Computed values

At the harmonic transition-state theory on optB88-vdW//rev-vdW-DF2 level, CH3CH2I* dissociation to CH2CH2I* + H* on CH2CHCHCH2/Mo(110) with 1.8 CH2CHCHCH2 species/nm² (supercell area of 1.12 nm²) (remark: the same calculation in rev-vdW-DF2 missed its lab check on clean surfaces' barriers; an adsorbed state may be short-lived; the layer has a lower arrangement that the search missed; the saddle is mainly another motion than the bond's breaking; further bonds break past the saddle) shows a lg(k_rev/s⁻¹) at 300 °C, site-normalised, unit coverages of 8.3. According to harmonic transition-state theory on RPBE//rev-vdW-DF2, the reaction Al(hfac)I2* → Al(hfac)I* + I* on Al/Cu-terminated θ-CuAl2(101) (hfac: hexafluoroacetylacetonate) has a lg(k_rev/s⁻¹) at 300 °C, site-normalised, unit coverages of 5.4 and a log₁₀ of the surface reaction probability per collision from the gas phase at 300 °C of -8.3. At the harmonic transition-state theory on r2SCAN+rVV10//rev-vdW-DF2 level, Rh(chd)* → Rh(cyclo[CH2CHCHCHCHCH])* + H* on Rh(211) (chd: 1,3-cyclohexadiene) (remark: the same calculation in rev-vdW-DF2 missed its lab check on barriers; an adsorbate's ring lies on the surface, and has nearly left its metal; the slab's lower magnetic state isn't used) shows a lg(k_rev/s⁻¹) at 300 °C, site-normalised, unit coverages of 5.7. At the harmonic transition-state theory on r2SCAN+rVV10//rev-vdW-DF2 level, the dissociation of adsorbed SiH4 to adsorbed SiH3 and H on Ru(10-15) with 1.8 preadsorbed acetylacetonate ligands per nm² (1.69 nm² cell, acac: acetylacetonate) (remark: the same calculation in rev-vdW-DF2 missed its lab check on clean surfaces' barriers) shows a lg(k_rev/s⁻¹) at 300 °C, site-normalised, unit coverages of 11.0 and a log10 of the unblocked reaction probability per gas-surface encounter at 300 °C (no blocking by the layer) of 0.0. At the harmonic transition-state theory on RPBE//rev-vdW-DF2 level, the elementary step Ir(cyclo[C(CH2CH2)CHCHCHCH])(CHD)* → Ir(CHD)* + cyclo[C(CH2CH2)CHCHCHCH]* over Ir(100) (chd: 1,3-cyclohexadiene) shows a lg(k_rev/s⁻¹) at 300 °C, site-normalised, unit coverages of -5.8. According to harmonic transition-state theory on r2SCAN+rVV10//rev-vdW-DF2, Mo(CH3NCH2)* → Mo* + CH3NCH2* (Mo3Si(110), Si-terminated, precovered with 17.7 Si nm⁻²) (supercell area of 1.35 nm²) (remark: the same calculation in rev-vdW-DF2 missed its lab check on clean surfaces' barriers; the surface itself rearranges; an adsorbed state may be short-lived; the barrier may be too high, as the path starts above the reactants' lowest state; the search may have missed a lower arrangement of the layer; only an estimate, as no saddle converged) has a lg(k_rev/s⁻¹) at 300 °C, site-normalised, unit coverages of -2.4. According to harmonic transition-state theory on optB88-vdW//rev-vdW-DF2, the reaction [CH3][N]1[SiH]2[N]([CH3])[C]12[CH3]* → cyclo[C(CH3)N(CH3)SiHN(CH3)]* on Ni/Si-terminated NiSi(010) (axes b < a < c) (remark: the same calculation in rev-vdW-DF2 missed its lab check on barriers; it probably has a faster way to split; an earlier saddle may be higher; further bonds break past the saddle) has a log10 of the reverse rate constant in s⁻¹ at 300 °C of 12.4 and a log₁₀ of the surface reaction probability per collision from the gas phase at 300 °C of 0.0. According to harmonic transition-state theory on r2SCAN+rVV10//rev-vdW-DF2, the step in which adsorbed Al(CH3)3Cl and adsorbed NiCl react to give adsorbed Al(CH3)2Cl and adsorbed Ni(CH3)Cl on Al-terminated NiAl(100) (remark: the same calculation in rev-vdW-DF2 missed its lab check on barriers; the saddle has no imaginary mode on a rigid slab; close to its periodic image, so may depend on the cell's size) has a lg(k_rev/s⁻¹) at 300 °C, site-normalised, unit coverages of 0.7.